DFT results

Q: What does r²SCAN give for monoclinic Ca3AgSi3 (C2/m, No. 12)?
A: The calculated density is 3.28 g/cm³, the energy above the convex hull of competing phases is -8 meV/atom, the cohesive energy is 3.85 eV atom⁻¹ and the DOS(EF) is 0.21 per eV per atom.

Q: What does r²SCAN give for KNa3Ga4Te8 (P21)?
A: The calculated density is 4.38 g/cm³, the energy above the convex hull of competing phases is 16 meV/atom and the cohesive energy is 2.84 eV atom⁻¹.

Q: What does r²SCAN+rVV10 give for hexagonal Ca2BiAt (P6_3/mmc, No. 194)?
A: The calculated density is 5.69 g/cm³ and the energy above the convex hull of competing phases is 19 meV/atom.

Q: What does r²SCAN+rVV10 give for trigonal RbNa2Th6Mg8P8N6H (P3m1, No. 156)?
A: The calculated density is 5.23 g/cm³, the energy above the convex hull of competing phases is 8 meV/atom and the cohesive energy is 4.88 eV atom⁻¹.

Task: estimate the r²SCAN result for orthorhombic LaZnAsO (Cmcm, No. 63).
Answer: calculated density 6.72 g/cm³, energy above the convex hull of competing phases 350 meV/atom, cohesive energy 4.51 eV atom⁻¹ and DOS(EF) 0.05 per eV per atom

Q: What does r²SCAN give for hexagonal CsLaV2O7 (P6_3/mmc, No. 194)?
A: The calculated density is 3.32 g/cm³, the energy above the convex hull of competing phases is 64 meV/atom and the cohesive energy is 5.97 eV atom⁻¹.

Task: estimate the r²SCAN result for ThPo2 (Pnma).
Answer: calculated density 9.15 g/cm³, energy above the convex hull of competing phases -59 meV/atom and cohesive energy 4.52 eV atom⁻¹

Q: What does r²SCAN give for hexagonal ZrO?
A: The calculated density is 6.92 g/cm³, the cohesive energy is 7.17 eV atom⁻¹ and the DOS(EF) is 0.023 per eV per atom.

Task: estimate the r²SCAN result for monoclinic Bi10Cu11Sb2S23 (Pm, No. 6).
Answer: calculated density 6.01 g/cm³, energy above the convex hull of competing phases 38 meV/atom, cohesive energy 3.34 eV atom⁻¹ and DOS(EF) 0.10 per eV per atom

Q: What does r²SCAN give for orthorhombic K2Nb2MoO6 (Amm2, No. 38)?
A: The calculated density is 5.19 g/cm³, the energy above the convex hull of competing phases is 108 meV/atom and the cohesive energy is 5.79 eV atom⁻¹.

Q: What does r²SCAN give for pyrochlore Dy2Ge2O7?
A: The calculated density is 7.95 g/cm³ and the energy above the convex hull of competing phases is -48 meV/atom.

Q: What does r²SCAN give for triclinic Ca12Gd5ZrTiTa5O36 (P-1, No. 2)?
A: The calculated density is 6.10 g/cm³, the energy above the convex hull of competing phases is 28 meV/atom and the cohesive energy is 6.70 eV atom⁻¹.

As measured, Ca2B2O5 (P21/c) has a density of 2.85 g/cm³.
Q: What does r²SCAN give for triclinic Ca2B2O5 (P-1, No. 2)?
A: The calculated density is 2.75 g/cm³, the energy above the convex hull of competing phases is 2 meV/atom and the cohesive energy is 6.48 eV atom⁻¹.

Task: estimate the r²SCAN result for orthorhombic ordered Ba0.5Sr0.5Ge (Pmmn, No. 59).
Answer: calculated density 4.98 g/cm³, energy above the convex hull of competing phases 2 meV/atom, cohesive energy 3.62 eV atom⁻¹ and DOS(EF) 0.25 per eV per atom

Task: estimate the r²SCAN result for monoclinic Zr2SiAsSe2 (P2_1/m, No. 11).
Answer: calculated density 6.40 g/cm³, energy above the convex hull of competing phases 32 meV/atom, cohesive energy 5.21 eV atom⁻¹ and DOS(EF) 0.28 per eV per atom

Q: What does r²SCAN give for pyrochlore Y2Ir2O7?
A: The calculated density is 8.53 g/cm³, the energy above the convex hull of competing phases is -26 meV/atom, the cohesive energy is 6.16 eV atom⁻¹ and the DOS(EF) is 0.25 per eV per atom.

Measurements on TaS2 (P63/mmc) find a density of 6.86 g/cm³ (hexagonal).
Q: What does r²SCAN+D4 give for 2H-TaS2 (P6_3/mmc, No. 194)?
A: The calculated density is 6.85 g/cm³, the energy above the convex hull of competing phases is -15 meV/atom and the DOS(EF) is 0.55 per eV per atom.

Task: estimate the r²SCAN result for orthorhombic Ta3Co3GaSiAs (C222, No. 21).
Answer: calculated density 11.01 g/cm³, energy above the convex hull of competing phases 26 meV/atom and cohesive energy 5.89 eV atom⁻¹

Task: estimate the r²SCAN result for Nb11VB23H (P1).
Answer: calculated density 6.71 g/cm³, cohesive energy 6.84 eV atom⁻¹ and DOS(EF) 0.282 per eV per atom

Q: What does r²SCAN give for tetragonal Cd2GaTaN4 (I-4, No. 82)?
A: The calculated density is 7.80 g/cm³ and the cohesive energy is 4.49 eV atom⁻¹.

Task: estimate the r²SCAN result for PaW2 (Fd-3m).
Answer: calculated density 16.87 g/cm³, energy above the convex hull of competing phases 198 meV/atom, cohesive energy 7.24 eV atom⁻¹ and DOS(EF) 1.51 per eV per atom

Q: What does r²SCAN give for tetragonal Ti11Si5 (I422, No. 97)?
A: The calculated density is 4.45 g/cm³, the energy above the convex hull of competing phases is 29 meV/atom, the cohesive energy is 5.32 eV atom⁻¹ and the DOS(EF) is 0.56 per eV per atom.

Q: What does r²SCAN+rVV10 give for rhombohedral Ta8PdCu (R-3m, No. 166)?
A: The calculated density is 15.78 g/cm³, the energy above the convex hull of competing phases is 185 meV/atom, the cohesive energy is 7.36 eV atom⁻¹ and the DOS(EF) is 0.85 per eV per atom.

Q: What does r²SCAN+U+rVV10 give for tetragonal Y2V2Si3O12 (I4_1/acd, No. 142)?
A: The calculated density is 4.32 g/cm³ and the energy above the convex hull of competing phases is 30 meV/atom.

Task: estimate the r²SCAN result for rhombohedral K3Ir9In3Sn8 (R32, No. 155).
Answer: calculated density 9.39 g/cm³, energy above the convex hull of competing phases 57 meV/atom, cohesive energy 4.56 eV atom⁻¹ and DOS(EF) 0.66 per eV per atom

Q: What does r²SCAN give for Nb2O4(CO3) (P-1)?
A: The calculated density is 4.01 g/cm³, the energy above the convex hull of competing phases is 24 meV/atom and the cohesive energy is 6.42 eV atom⁻¹.

Q: What does revTPSS give for Cr2Si (Fddd)?
A: The calculated density is 6.37 g/cm³ and the DOS(EF) is 0.76 per eV per atom.

Task: estimate the r²SCAN result for tetragonal PdPtAl4 (P4/mmm, No. 123).
Answer: calculated density 6.61 g/cm³, energy above the convex hull of competing phases 25 meV/atom, cohesive energy 4.82 eV atom⁻¹ and DOS(EF) 0.37 per eV per atom

Q: What does r²SCAN+rVV10 give for orthorhombic Cs8K4LiAg5BiTa5Te24 (F222, No. 22)?
A: The calculated density is 5.29 g/cm³ and the cohesive energy is 3.50 eV atom⁻¹.

In the lab, Na2O (Fm-3m) shows a density of 2.36 g/cm³ and a cohesive energy of 3.04 eV per atom (atomization energy of the solid, per formula unit).
Task: estimate the r²SCAN result for orthorhombic Na2O (Pnma, No. 62).
Answer: calculated density 2.66 g/cm³, energy above the convex hull of competing phases 57 meV/atom and cohesive energy 2.96 eV atom⁻¹

Task: estimate the r²SCAN result for Zn3Si7P6 (I-43m).
Answer: calculated density 3.11 g/cm³, energy above the convex hull of competing phases 15 meV/atom and cohesive energy 3.88 eV atom⁻¹

Q: What does r²SCAN+U+rVV10 give for Cu2Si2O5 (C2)?
A: The calculated density is 3.48 g/cm³ and the energy above the convex hull of competing phases is 74 meV/atom.